## monoclinic InAl7N8 in Cm, point defect Cd(In), an ordered alloy
hybrid DFT (HSE06) results
remark: a lower state may be missing; not checked against measurements
emission width at 300 K (electron capture at charge 0): 0.47 eV

## (111)-oriented silicon in which every top surface atom carries one H atom, etch step (*Si)SiH2(OH) + HCl(g) → *SiH + SiH2Cl(OH)(g) (HCl breaking the last Si-Si back bond), 1.15 nm² cell
r2SCAN+rVV10 results
remark: this method missed its lab check on barriers
activation barrier (from the adsorbed state): 1.39 eV
transition-state energy (relative to the separated reactants): 1.07 eV
reverse barrier (from the adsorbed products): 2.11 eV

## TiN(111), with a full layer of O in the places of the next N, and H on one O in three, reaction SiMe2(NMe2)2 → SiC6H18N2(H)* (in which the surface's O-H bond parts, with what it took from the surface in brackets; SiMe2(NMe2)2 = bis(dimethylamino)dimethylsilane), 0.93 nm² cell
RPBE//r2SCAN+rVV10 results
remark: not checked against measurements
reaction energy (from the separated reactants to the adsorbed products): 0.09 eV

## the gas-phase oxidative addition Rh(acac)(cod) + SiH2Cl2 → RhH(SiHCl2)(acac)(cod), acac: acetylacetonate, cod: 1,5-cyclooctadiene
ωB97X-D3(BJ) results
Si-H distance (broken bond, in the product): 2.40 Å
Si-H Mayer bond order (broken bond, in the product): 0.10
Rh-Si distance (new bond in the product): 2.25 Å
Rh-Si Mayer bond order (new bond in the product): 0.96
Rh-H distance (new bond in the product): 1.54 Å
Rh-H Mayer bond order (new bond in the product): 0.80

## dissociation of adsorbed Al(C2H5)2Cl into adsorbed Al(C2H5)2 and Cl on the Al/Co-terminated CoAl(110) surface
rev-vdW-DF2 results
Al-Cl distance in the transition state (breaking bond): 2.50 Å
magnitude of the transition state's imaginary frequency (rigid slab): 16 cm-1
net Bader charge on the adsorbate in the transition state: -0.07 e
zero-point correction to the forward barrier: 0.03 eV

## reaction Ru(EtCp)(dmpd)* + O* → Ru(CH3C(CH2)CC(CH2)CH3)(EtCp)* + OH* on Ru(10-11), dmpd: 2,4-dimethylpentadienyl
rev-vdW-DF2 results
C-H distance in the transition state (breaking bond): 1.55 Å
H-O distance in the transition state (forming bond): 1.17 Å
magnitude of the transition state's imaginary frequency (rigid slab): 1270 cm-1
net Bader charge on the adsorbate in the transition state: -0.84 e
zero-point correction to the forward barrier: -0.15 eV

## polar orthorhombic (Pca21) Hf0.5Zr0.5O2 with Al on 6.25% of the cation sites and compensating vacancies on 1.56% of the O sites, (001) film at -1% biaxial strain, one quasi-random Hf15Zr15Al2O63 cell, uniform polarization reversal through the tetragonal structure
DFT (r2SCAN) results
remark: not checked against measurements; the tetragonal structure is distorted
switching barrier: 53.6 meV per formula unit
energy of the reversed state relative to the start, with the dopants left in place: 39.4 meV per formula unit
spontaneous polarization (half the charge switched along c): 45.6 μC/cm²

## SiO2 on fully strained Si0.75Ge0.25(110) (a∥ = a_Si), Si dangling bond (backed by three Si, a centre of the Pb family) near the interface, 0.8 Å into the Si0.75Ge0.25 from interface 2
hybrid DFT (HSE06) results
remark: one site in one model; this method missed its lab check
isotropic Si-29 hyperfine coupling of the atom with the most spin (charge state 0): -291.6 MHz

## Cu5 adsorbed on single-layer 1T-PtSe2, lowest form found, unreacted with the surface
DFT-PBEsol results
remark: the same calculation in r2SCAN+rVV10 missed its lab check; the flat form isn't level
binding energy per atom against isolated adatoms (positive if bound): 0.53 eV
energy to detach one atom as an isolated adatom: 1.00 eV
energy per atom relative to the bulk metal: 1.39 eV
binding energy per atom against free atoms (positive if bound): 2.69 eV

## amorphous Al2O3 film on amorphous InGaZnO4, O atom (bonded to 1 Ga at 1.80 Å and 2 Zn at 1.98 to 2.00 Å; 3.3 Å from the defect's centre; 1.2 Å into the amorphous InGaZnO4 from the interface) at an O vacancy with added N (charge +3; spin moment 2 μB; 2.7 Å into the amorphous InGaZnO4 from the interface) in a stack
r2SCAN ΔSCF on HSE06 geometries results
remark: atoms' shifts narrowly missed their lab check; one small model of the interface; the mean of any spin-split line; includes a wider rearrangement of the stack; atoms move off their sites
core-level O 1s binding-energy shift (relative to the mean line inside the amorphous InGaZnO4 without the defect): 1.09 eV

## cubic TiRe in Pm-3m
RPBE + Boltzmann transport with electron-phonon scattering results
remark: the same calculation in r2SCAN missed its lab check
phonon-limited resistivity at 295 K: 6.66 μΩ cm
electron mean free path at 295 K, as ρλ over the phonon-limited resistivity: 9.61 nm

## sinoite (disilicon dinitride oxide), point defect Au(Si), with the pure elements as reservoirs
rev-vdW-DF2 with HSE06 band edges results
remark: not converged with the cell's size; not checked against measurements
formation energy with Fermi level in mid gap: 8.91 eV
most stable charge with Fermi level in mid gap: -1 e

## pristine W(110), tetrakis(dimethylamido)hafnium adsorbed on a full inhibitor layer of butylamine (bound by BuNH2 → C4H10N* + ½ H2; 6.1 per nm²), less one molecule per cell,, 1.48 nm² cell
r2SCAN+rVV10 results
remark: not checked against measurements
molecular adsorption energy (negative if bound): -0.63 eV

## clean NiSi(010) surface (indexed in Pnma with b as the shortest axis), C atom (bonded to O and Co; one of 2 alike) of intact adsorbed Co(CO)3(NO), coverage 0.89 per nm²
PBEsol ΔSCF on r2SCAN+rVV10 geometries results
remark: not checked against measurements; the thin slab distorts; the surface is metastable, as it has a lower form; partly dissociated, with a bond stretched by over 18%; a bond of the surface opens
core-level C 1s binding-energy shift (relative to C bonded to O and Co in gaseous Co(CO)3(NO), after adding the adsorbate-free surface's work function): -2.71 eV

## anatase cell of 8 TiO2 units with 6 of its titanium atoms replaced by zirconium, one quasi-random cell, stress-free, space group P-1
r2SCAN+rVV10 results
remark: not checked against measurements
mean bond length of Ti: 1.974 Å
shortest bond of Ti: 1.936 Å
effective coordination number of Ti: 5.9
largest displacement of Ti from its ideal site: 0.06 Å
mean bond length of Zr: 2.083 Å
shortest bond of Zr: 2.034 Å

## amorphous InGaZnO4, In atom (with a share of the trapped electrons; neighbours O at 2.19, 2.33, 2.37 and 2.40 Å; nearest metal Zn at 2.68 Å; 2.04 Å from the defect) at an O vacancy holding one H (charge -1; as H on metal; the missing O was bonded to 1 In, 1 Ga and 2 Zn; nearest metals Ga at 2.0 Å, In at 2.1 Å, Zn at 2.3 Å, Zn at 2.4 Å and In at 3.6 Å)
DFT (r2SCAN) results
remark: not checked against measurements; a learned potential made the glass; it may ionize in a larger cell; metals trap two of the electrons, and in HSE06 such forms are almost never as stable as charge +1; without the cell's charged background, about 0.2 eV higher per unit of positive charge; with the core hole its sign may differ
initial-state In 1s binding-energy shift (relative to its element's mean in the defect-free film): 0.23 eV
initial-state In 1s binding-energy shift (relative to the same atom without the defect): 0.09 eV

## tetragonal (P42/nmc) Hf0.5Zr0.5O2 with Al on 6.25% of the cation sites, Si on 3.12% of the cation sites and compensating vacancies on 1.56% of the O sites, stress-free, one quasi-random Zr15Hf14Al2SiO63 cell
HSE06 on r2SCAN+rVV10 geometries results
remark: not checked against measurements; the tetragonal cell is distorted, and is tetragonal only on average
theoretical band gap (counting any defect levels): 5.61 eV

## orthorhombic Pd5In3 in Pbam, r2SCAN structure, axes c < a < b
DFT (r2SCAN) results
product ρλ of resistivity and mean free path (constant mean free path, along a): 17.1 ×10⁻¹⁶ Ω m²
product ρλ of resistivity and mean free path (constant mean free path, along b): 16.7 ×10⁻¹⁶ Ω m²
product ρλ of resistivity and mean free path (constant mean free path, along c): 14.0 ×10⁻¹⁶ Ω m²
product ρλ of resistivity and mean free path (constant mean free path, from the conductivity's mean over directions): 15.8 ×10⁻¹⁶ Ω m²

## dissociation of adsorbed AlHBr2 into adsorbed AlHBr and Br on the Al/Sc-terminated Al3Sc(111) surface
harmonic transition-state theory on rev-vdW-DF2 results
remark: this method missed its lab check on barriers; the saddle has no imaginary mode on a rigid slab; the saddle is mainly another motion than the bond's breaking
log10 of the forward rate constant in s⁻¹ (200 °C): 10.9
log10 of the forward rate constant in s⁻¹ (300 °C): 11.0
log10 of the forward rate constant in s⁻¹ (400 °C): 11.1
log10 of the backward rate constant in s⁻¹ (300 °C, per site at unit coverages): 9.0
log10 of the reaction probability per collision from the gas (300 °C): 0.0

## gas-phase fragmentation of GaH2Br⁺ to H⁺ and neutral GaHBr
ωB97M-V//ωB97X-D3(BJ) results
remark: not checked against measurements
dissociation energy at 0 K: 6.65 eV

## amorphous In2O3, In atom (bonded to 6 O at 2.04 to 2.41 Å), defect-free, quenched sample 1
LAK on r2SCAN geometries results
remark: such values missed their lab check, which had only other elements; a learned potential made the glass
quadrupole coupling C_Q of ¹¹⁵In: -281 MHz

## bond-breaking attack by aqueous H2O2, whose O–O bond stays intact, on the Al–O bond of the Al-silicate model cluster Al(OH)2(H2O)–OSi(OH)3, 3 further explicit waters, etchant at 1 mol/L, a path on which the metal first binds the new group
DLPNO-CCSD(T)/CBS//B3LYP-D4 plus ωB97M-V/SMD solvation results
remark: this method missed its lab check; includes the metal's uptake of water; the metal may hold too few waters; forms with a further bridge, which can be much lower, were left out
Gibbs energy of the reactant complex relative to the separated reactants (25 °C): -1.1 kJ/mol
Gibbs energy of the first transition state relative to the separated reactants (Al-O forms, 25 °C): 10.4 kJ/mol
Gibbs energy of the first intermediate relative to the separated reactants (with the bond whole and a new group other than water on the metal, 25 °C): 9.9 kJ/mol
Gibbs energy of the second transition state relative to the separated reactants (H transfer, 25 °C): 28.2 kJ/mol
Gibbs energy of the second intermediate relative to the separated reactants (with the bond whole and a new group other than water on the metal, 25 °C): 14.8 kJ/mol
Gibbs energy of the third transition state relative to the separated reactants (H transfer, 25 °C): 54.4 kJ/mol

## reaction of Si(NH2)3-N(SiH3)2 (Si3N4 cluster model) with two HF in water to break the Si–N bond, 3 further explicit waters, etchant at 1 mol/L, its parts already together, an alternative to the lowest path found, associative path
r2SCAN-D4/SMD//B3LYP-D4 results
remark: this method missed its lab check; ωB97M-V's Si-N barriers are far below those from measured etch rates
Gibbs energy barrier at 25 °C (largest rise from the reactants or any minimum reached first): 90.5 kJ/mol

## a free film of θ (C2/m) Al2O3, bare, from bulk and surface energies alone
PBEsol on r2SCAN+rVV10 geometries results
remark: the same calculation in r2SCAN+rVV10 missed its lab check
thickness below which it is more stable than the α (corundum, R-3c) phase (at that phase's density): 3.1 nm